DFT results

CuPt-ordered InGaSb2 [R3m], -2.25% biaxial strain in the (0001) plane, other dimensions held
functional: PET-OMat-S (machine-learned potential)
lowest optical phonon frequency at Γ (imaginary shown as negative): 29.59 cm^-1

rhombohedral In2PSb [R3m]
functional: PET-MAD-S 1.6 (machine-learned potential)
lowest optical phonon frequency at Γ (imaginary shown as negative): 44.50 cm^-1

trigonal scandium aluminum nitride ScAlN2 [P3m1]
functional: r2SCAN meta-GGA
lowest optical phonon frequency at Γ (imaginary shown as negative): 212.8 cm^-1
mean high-frequency relative permittivity: 5.393
long-wavelength index of refraction (isotropic average): 2.322
birefringence (ne − no): -0.013

cubic strontium zirconium oxide SrZrO3 [Pm-3m], constrained to the SrTiO3 lattice
functional: DFT (PBEsol)
lowest optical phonon frequency at Γ (imaginary shown as negative): -192.1 cm^-1
mean high-frequency relative permittivity: 4.640
long-wavelength index of refraction (isotropic average): 2.154
birefringence (ne − no): 0.000

trigonal Al3As2Sb [P3m1]
functional: DFT (PBE)
lowest optical phonon frequency at Γ (imaginary shown as negative): 53.35 cm^-1

tetragonal Th-Au-Al compound ThAu2Al2 [P4/nmm]
functional: r2SCAN meta-GGA
lowest optical phonon frequency at Γ (imaginary shown as negative): 60.23 cm^-1

B32 LiZn
functional: PET-OMAD-S (machine-learned potential)
lowest optical phonon frequency at Γ (imaginary shown as negative): 147.9 cm^-1

trigonal silver aluminum telluride AgAlTe2 [P-3m1], (0001) plane strained biaxially by -1.5%
functional: DFT (PBE)
lowest optical phonon frequency at Γ (imaginary shown as negative): 45.30 cm^-1